First-principles data

compound, symmetry, case, functional, remark, result
lithium iron oxide (LiFeO2), I4_1/amd, -, WC, -, net spin moment 0.71 Bohr magnetons per atom
intermetallic SrCd3Au4, P3m1, -, LAK, -, density of states within about 0.2 eV of the Fermi energy 0.362 states/eV per atom
lithium bismuth oxide (Li3BiO4), I-43m, on the lattice of Li3NbO4, evGW0@r2SCAN, -, calculated E_gap 4.04 eV
Mn6CN2, P-31m, -, SOGGA, -, density of states within about 0.2 eV of the Fermi energy 0.808 states/eV per atom; spin polarisation near the Fermi level 11.66 %; maximum site-projected spin moment 1.813 Bohr magnetons
Mg2Cd4Se5S, P1, -, r²SCAN, -, mh* (harmonic average over directions) 0.375 m₀
iron gallium carbide (Fe2GaC), P-6m2, -2% biaxial strain in the (10-10) plane, r²SCAN, doubtful, density of states within about 0.4 eV of the Fermi energy 0.469 states/eV per atom; maximum site-projected spin moment 1.571 Bohr magnetons; E_strained − E_unstrained 9.756 meV per atom; average in-plane stress (tensile positive) -7.609 GPa
In4NSb3, R3m, at 3 GPa, HSE06, -, volume per atom 28.3 Å³ per atom
Ti4SiC5, R3m, -, GFN1-xTB (tight binding), doubtful: it relaxed to a cell whose proportions differ from the given one's by over 8%, wavenumber of the lowest-lying optical phonon at the Brillouin zone centre (negative if imaginary) 12.94 1/cm
ordered Zr1.5Ti0.5TaGe2, Amm2, -, r²SCAN, -, volume per atom 17.8 Å³ per atom
In4GaAs3Sb2, Imm2, +2.25% biaxial strain in the (010) plane, GGA-PBEsol, -, volume per atom 24.4 Å³ per atom
intermetallic HfTiRu3, P4mm, -, GGA-PBEsol, -, density of states within about 0.2 eV of the Fermi energy 1.149 states/eV per atom
intermetallic MgZr2ScRu2, I4/mmm, -, vdW-DF, doubtful: it includes the strain energy of another functional's geometry, formation energy per atom -0.46 eV per atom